Computed values

With r²SCAN+U, we obtain for UK$_{3}$F$_{7}$ (No. 88) a nearest neighbours (U–F) of 2.17 Å and a nearest neighbours (K–F) of 2.59 Å.

With DFT-r2SCAN, we obtain for Ga$_{5}$Pd$_{3}$La$_{2}$ (No. 72) a formation energy of -0.9 eV per atom.